1. Cu in Fm-3m, No. 225, ledge along [010] on the (100)-oriented surface, single-layer height, without reconstruction: r²SCAN+rVV10 on rescaled PBEsol geometries (remark: not checked against measurements; not resolved from the numerical error) step-step interaction coefficient A (energy per unit length A/w², terrace width w) 102 meV Å
2. Al in Fm-3m, No. 225, [11-2]-oriented open step edge on the (111) face, single-layer height, without reconstruction: RPBE on rescaled PBEsol geometries (remark: not checked against measurements; not resolved from the numerical error) step-step interaction coefficient A (energy per unit length A/w², terrace width w) 21 meV Å
3. Rh in Fm-3m, No. 225, ledge along [011] on the (100)-oriented surface, single-layer height, without reconstruction: DFT-PBEsol (remark: not checked against measurements; fitted to a few narrow terraces) step-step interaction coefficient A (energy per unit length A/w², terrace width w) 163 meV Å
4. RuAl in Pm-3m, No. 221, step running parallel to [010] on Al-terminated (100) terraces, single-layer height, without reconstruction: DFT-PBEsol (remark: not checked against measurements; not resolved from the numerical error) step-step interaction coefficient A (energy per unit length A/w², terrace width w) 320 meV Å
5. Ir in Fm-3m, No. 225, [11-2]-oriented open step edge on the (111) face, single-layer height, without reconstruction: LDA on rescaled PBEsol geometries (remark: not checked against measurements; not resolved from the numerical error) step-step interaction coefficient A (energy per unit length A/w², terrace width w) 541 meV Å